Computed values

ordered Mg0.25Zn0.75Se (P3m1)
functional: PET-OMat-S (machine-learned potential)
enthalpy of formation: -0.84 eV atom⁻¹

Al2W5 (R-3m)
functional: r2SCAN meta-GGA
elastic stiffness constant C33: 457.1 GPa
elastic stiffness constant C44: 48.07 GPa
ν_H: 0.338
isotropic aggregate V_P: 4.728 km s⁻¹
aggregate shear-wave velocity V_S: 2.339 km s⁻¹
elastic-constant Debye temperature T_D: 313.0 K

Pb4SnS3Se2 (I4/mmm), uniaxially strained by +1% along [110]
functional: r2SCAN meta-GGA
average volume per atom: 27.7 A^3/atom

Ca4NiAu3 (Pmm2), keeping the Ca4NiCu3 lattice
functional: DFT (PBEsol)
density of states within about 0.2 eV of the Fermi energy: 0.458 states/eV per atom

K2CdSnI6 (R3)
functional: HSE06 hybrid DFT
calculated E_g^dir: 2.356 eV
directionally averaged hole effective mass (harmonic mean): 0.725 m_e

Ni2AgPb (P4/mmm)
functional: HSE06 hybrid DFT
calculated electronic band gap: 0.00 eV

CIN (Pmmn), at 1.5 GPa
functional: PBEsol+D3(BJ)
lowest optical-branch frequency at the BZ center (negative for an imaginary mode): 65.62 cm⁻¹

SnO (Cmce), at 2 GPa
functional: rev-vdW-DF2
average electron effective mass: 0.26 m_e

C7H4F2Se (P21/m)
functional: rVV10
bulk modulus: 10 GPa

CsScMnCl6 (P312)
functional: r2SCAN meta-GGA
magnetic moment: 0.56 Bohr magnetons per atom

Rb2TiClBr5 (I4mm)
functional: DFT (PBEsol)
remark: doubtful
directionally averaged hole effective mass (harmonic mean): 1.036 m_e

LaCoSi2 (Cmcm)
functional: r2SCAN meta-GGA
enthalpy of formation: -0.70 eV atom⁻¹